Calculated properties

orthorhombic VMgK$_{2}$F$_{7}$ (space group #74)
functional: r2SCAN
highest spin moment of any atom: 1.860 μ_B

Nb3ZrN4 (space group C2/m)
functional: r2SCAN
DOS near E$_{F}$ (about ±0.2 eV): 0.304 states/eV per atom

tetragonal Hf$_{2}$ScNaO$_{6}$ (space group #121), at 4 GPa
functional: GLLB-SC
remark: doubtful
average electron effective mass: 4.84 m_e

trigonal ordered Cd$_{0.5}$Zn$_{0.5}$Te (space group #156)
functional: PBE
Hill shear modulus: 16.22 GPa
VRH Young's modulus: 42.61 GPa
single-crystal elastic constant C11: 59.24 GPa
single-crystal elastic constant C12: 28.53 GPa
single-crystal elastic constant C13: 22.88 GPa

rhombohedral Li$_{5}$AuCl$_{6}$ (space group #146), +2.4% uniaxial strain along [0001]
functional: PBE
average electron effective mass: 0.60 m_e

WMoO4 (space group P-6m2)
functional: LDA
average electron effective mass: 0.64 m_e

orthorhombic ordered Mg$_{0.25}$Cd$_{0.25}$Zn$_{0.5}$O (space group #38), -1.6% uniaxial strain along [010]
functional: PET-OMat-S (machine-learned potential)
wavenumber of the lowest-lying optical phonon at the Brillouin zone centre (negative if imaginary): 50.29 cm⁻¹

trigonal ordered In$_{0.5}$Ga$_{0.5}$As (space group #156)
functional: PBE
mean atomic volume: 26.7 Å³/atom